Simulation summary

According to DFT-HSE06, a nitrogen-for-oxygen substitution in θ-aluminum oxide (charge +2, spin 1/2, on the O site with 3 Al at a mean 1.83 Å, about C1 symmetry, nucleus: Al with 3 O at 1.72 to 1.75 Å and 1 N at 1.91 Å, 1.91 Å from the atom with the most spin) (remark: the isotropic part lacks core polarization) has a ²⁷Al principal hyperfine constant A_ii (smallest in magnitude) of -21.4 MHz, a principal ²⁷Al hyperfine coupling of second-largest magnitude of -25.3 MHz and a largest-magnitude principal value of the ²⁷Al hyperfine tensor of -25.8 MHz.